First-principles data

| Formula | System | Theory | Remark | Binding energy (positive if bound) relative to interstitial H 8.3 Å into the Si (Fermi level at the VBM of Si) [eV] | Binding energy (positive if bound) relative to interstitial H 8.3 Å into the Si (Fermi level at mid-gap of Si) [eV] |
|---|---|---|---|---|---|
| Si vacancy with added H near the interface of SiO2 on Si(001) (model 3) | 3.4 Å deep in Si, measured from interface 1 | hybrid DFT (HSE06) | one site in one model; a nearby site is lower; a lower state of another sort isn't counted; includes a wider rearrangement of the stack; not checked against measurements | 1.71 | 1.88 |